Computed values

PBEsol gives Sc2RhZn in P4/mmm (remark: without LO-TO splitting) a highest phonon wavenumber at q = 0 (without LO–TO splitting) of 264 1/cm.

LDA predicts that SrIrGe2 in R-3m (+1.5% biaxial strain in the (0001) plane) has a calculated band gap of 0.00 eV.

PBEsol+DMFT gives BaSrFe2C6 in Fm-3m a maximum long-time d-shell magnetic moment in the paramagnetic phase of 0.317 μB, a maximum equal-time d-shell moment of 1.677 μB and a m*/m_band of 1.117.

MS-PBEl gives YInGaAlN4 in Pm an electron effective mass of 0.20 m_e.

PET-MAD-S 1.6+D3(BJ) (machine-learned potential) predicts that AuCuGa2TeSe3 in Cm has a bulk elastic modulus of 60 GPa.

r2SCAN predicts that BaSrMo2O8 in I-4m2 has an atomic volume of 18.0 Å3/atom.

r2SCAN+D3(BJ) predicts that Ti2PtS3Se3 in P3m1 has a minimum optical phonon frequency ω_min at the Γ point (imaginary modes negative) of 24.24 1/cm.

HSE06 predicts that BaMgPdCd in R3m has an electronic DOS in a window of about ±0.2 eV centered on the Fermi energy of 0.535 states/eV per atom, a ⟨vF⟩ of 6.144 10⁵ m/s, a G_VRH of 13.51 GPa, a Hill-averaged Young's modulus of 35.74 GPa, a c11 of 64.84 GPa and a c12 of 33.19 GPa.

PBEsol predicts that Rh2Ni2Mg3In in Fmmm (+3% biaxial strain in the (100) plane) has an electronic DOS in a window of about ±0.2 eV centered on the Fermi energy of 0.305 states/eV per atom, an energy relative to the unstrained structure of 13.97 meV atom⁻¹ and a mean biaxial stress (tension positive) of 5.082 GPa.

r2SCAN predicts that AlB2N3 in Cmc2_1 (+3% biaxial strain in the (001) plane) has an atomic volume of 7.5 Å3/atom.

MS-B86bl gives TiMnTe4 in P-3m1 (at 2 GPa) an electronic DOS in a window of about ±0.2 eV centered on the Fermi energy of 0.525 states/eV per atom, a spin polarisation in the vicinity of the Fermi level of 33.31 % and a maximum site-projected spin moment of 3.283 μB.

SCAN+rVV10 predicts that BeSiSb2 in I-42d has an E_form of 0.08 eV per atom.

PBEsol gives K2GaYO4 in P2/m (remark: doubtful) a hole eff. mass (directional harmonic avg.) of 1.006 m_e.

r2SCAN predicts that Ti2GaGe3 in Amm2 (+0.8% biaxial strain in the (001) plane) has an atomic volume of 16.0 Å3/atom.

r2SCAN gives Sc3Zn2Ga in P-3m1 (+1.6% biaxial strain in the (0001) plane, other dimensions held) a minimum optical phonon frequency ω_min at the Γ point (imaginary modes negative) of 100.5 1/cm.

revTPSS gives Re2MoS5Te in Cm (remark: doubtful: it includes the strain energy of another functional's geometry) an E_form of -0.40 eV per atom.